Calculated properties

1. adsorbate-free 4H-SiC(112̄0) surface, B atom (in BCl2; bonded to 2 Cl, and to C of the surface) of reacted BCl3 (split into BCl2 (on C and Si) and Cl (on Si)), at a coverage of 0.93/nm²: PBEsol ΔSCF on r2SCAN+rVV10 geometries (remark: its lab check passed, but had no case like this; other products may be lower; less sure, as electrons probably drifted into a level that the hole pulls down) BE(B 1s) relative to E_vac of the surface prior to adsorption (single-line experimental calibration) 196.96 eV
2. Si(100)-(2×1), with one OH and one H on each dimer, and every OH on the same side of the row, B atom (bonded to 3 C, and to O of the surface) of intact adsorbed BMe3, coverage 0.85 per nm²: r2SCAN ΔSCF on r2SCAN+rVV10 geometries (remark: its lab check passed, but had no case like this; the surface is metastable, as it has a lower form) BE(B 1s) relative to E_vac of the surface prior to adsorption (single-line experimental calibration) 193.50 eV
3. SiO₂/Si₀.₇₅Ge₀.₂₅(110) system with the in-plane lattice parameter fixed to that of Si, added B atom (bonded to 2 O at 1.36 Å and 1 Si at 2.07 Å; 1.1 Å into the amorphous SiO2 from the interface) at a Si dangling bond (backed by two O and one Si) with B in place of the Si (charge 0; 1.1 Å into the amorphous SiO2 from the interface) in a stack: HSE06 ΔSCF (remark: atoms' shifts narrowly missed their lab check; one small model of the interface) B 1s core-level energy below the Si₀.₇₅Ge₀.₂₅ valence band maximum, with one-point calibration to experiment 191.27 eV
4. Ir(111), with a quarter layer of O in fcc hollows (2×2), B atom (bonded to 3 C, and to O of the surface) of intact adsorbed BMe3, coverage 0.98 per nm²: PBEsol ΔSCF on r2SCAN+rVV10 geometries (remark: its lab check passed, but had no case like this) B 1s core-level binding energy (CLBE, Fermi-level reference, aligned to one measured peak) 187.81 eV
5. bare (010) β-Ga₂O₃, B atom (in B2H5; bonded to 3 H and B, and to O of the surface) of reacted B2H6 (split into B2H5 (on O) and H (on Ga)), at a coverage of 0.73/nm²: HSE06 ΔSCF on r2SCAN+rVV10 geometries (remark: its lab check passed, but had no case like this; the surface is metastable, as it has a lower form; other products may be lower) BE(B 1s) relative to E_vac of the surface prior to adsorption (single-line experimental calibration) 197.31 eV